Simulation summary

Au$_5$BO$_4$ (P1, No. 1); r2SCAN (remark: the magnetic order is undecided); magnetic moment 0.02 μB per atom
LiMo$_4$Co$_5$Ge$_5$ (I$\bar{4}$, No. 82); r2SCAN+rVV10; magnetic moment 0.00 μB per atom
Nb$_2$N$_3$ (Pnma, No. 62); r2SCAN; magnetic moment 0.00 μB per atom
LuMgTiH$_7$ (R$\bar{3}$m, No. 166); r2SCAN+rVV10; magnetic moment 0.00 μB per atom
V$_2$O (C2/m, No. 12); r2SCAN; magnetic moment 0.00 μB per atom
YIrC$_2$ (Amm2, No. 38); r2SCAN; magnetic moment 0.00 μB per atom
LaZnO2 (Pmm2); r2SCAN; magnetic moment 0.00 μB per atom
Cs$_3$Sm$_7$Te$_{12}$ (Pmn2$_1$, No. 31); HSEsol (remark: 4f moments left out); magnetic moment 0.00 μB per atom
Ga$_2$Sn$_2$O$_5$ (Pbcn, No. 60); r2SCAN+rVV10; magnetic moment 0.00 μB per atom
Sc2TiPd4SbTe3 (P-42m); r2SCAN; magnetic moment 0.00 μB per atom
FeHfZrS$_5$ (P2$_1$/c, No. 14); HSE06+D3; magnetic moment 0.00 μB per atom
Pd3Ge (I4/mcm); r2SCAN; magnetic moment 0.00 μB per atom